formula; case; method; remark; result
an O vacancy with added 2 H near the interface of amorphous Al2O3 on amorphous SiO2; 1.7 Å into the amorphous SiO2 from interface 1; HISS; "one site in one model; the passivant doesn't stay bonded at the defect; includes a wider rearrangement of the stack; an unsure charge correction; not checked against measurements"; total binding energy with respect to 2 isolated H atoms (positive = stable), Fermi level at the a-Al2O3 valence band edge 10.38 eV
defect complex V_O + 2 H near the heterointerface of an amorphous ZrO2 film on amorphous Al2O3; within non-crystalline Al2O3, 0.1 Å from interface no. 1; HISS; "one site in one model; the defect moves or rebonds away from this site; a lower structure may be missing; a nearby site is lower; a lower state of another sort isn't counted; not checked against measurements"; −ΔE for the capture of 2 free H atoms, with q = +2 before and after capture 3.35 eV
regular Si-Si bond with added 2 H near the interface of SiO2 on relaxed Si0.25Ge0.75(001); Si0.25Ge0.75 side of interface 2, d = 0.7 Å; DFT-r2SCAN; "one site in one model; not checked against measurements"; "−ΔE for the capture of 2 free H atoms, with q = 0 before and after capture 4.79 eV; binding energy of 2 H atoms with respect to free atoms, positive for bound, Fermi level at the Si0.25Ge0.75 valence-band edge 4.79 eV; E_b relative to 2 isolated H atoms (E_b > 0 if bound), E_F at midgap of Si0.25Ge0.75 4.79 eV; binding energy vs. 2 free H atoms (bound if > 0), Fermi energy at the conduction-band minimum of Si0.25Ge0.75 4.79 eV"
missing nitrogen atom with 2 added hydrogen atoms near the interface of Si3N4 with the polar faces of GaN; at a depth of 1.4 Å in GaN, measured from interface 1 between its Ga face (0001) and Si3N4; HISS; "one site in one model; its depth differs with its charge; not checked against measurements"; "−ΔE for the capture of 2 free H atoms, with q = +1 before and after capture 4.33 eV; −ΔE for the capture of 2 free H atoms, with q = 0 before and after capture 3.79 eV"
defect complex V_O + 2 H near the heterointerface of an amorphous La2O3 film on amorphous SiO2; within non-crystalline SiO2, 1.6 Å from interface no. 1; HISS; "one site in one model; the defect moves or rebonds away from this site; the passivant doesn't stay bonded at the defect; an unsure charge correction; its depth differs with its charge; not checked against measurements"; "total binding energy with respect to 2 isolated H atoms (positive = stable), Fermi level at the a-La2O3 valence band edge 12.34 eV; total detachment energy of 2 H to free atoms, Fermi level at midgap of amorphous La2O3 6.99 eV"
defect complex V_O + 2 H near the heterointerface of an amorphous SiO2 film on amorphous InGaZnO4; within non-crystalline InGaZnO4, 6.3 Å from interface no. 2; DFT-HSE06; "one site in one model; an unsure charge correction; a lower structure may be missing; the passivant doesn't stay bonded at the defect; includes a wider rearrangement of the stack; its depth differs with its charge; not checked against measurements"; "total binding energy with respect to 2 isolated H atoms (positive = stable), Fermi level at the a-InGaZnO4 valence band edge 10.81 eV; total detachment energy of 2 H to free atoms, Fermi level at midgap of amorphous InGaZnO4 8.18 eV; binding energy of 2 H relative to free atoms (positive = bound), with the Fermi level at the conduction band minimum of amorphous InGaZnO4 5.56 eV"
defect complex V_O + 2 H near the heterointerface of an amorphous HfO2 film on amorphous SiO2; within non-crystalline HfO2, 5.5 Å from interface no. 1; DFT-HSE06; "one site in one model; a lower structure may be missing; not checked against measurements"; −ΔE for the capture of 2 free H atoms, with q = +2 before and after capture 5.64 eV
near-interface O vacancy complexed with 2 H atoms at a-Al2O3/β-Ga2O3(-201); within non-crystalline Al2O3, 0.7 Å from interface no. 2; HISS; "one site in one model; a lower structure may be missing; the passivant doesn't stay bonded at the defect; its depth differs with its charge; not checked against measurements"; "binding energy (positive if bound) relative to 2 free H atoms (Fermi level at the VBM of β-Ga2O3) 12.13 eV; binding energy (positive if bound) relative to 2 free H atoms (Fermi level at mid-gap of β-Ga2O3) 6.78 eV"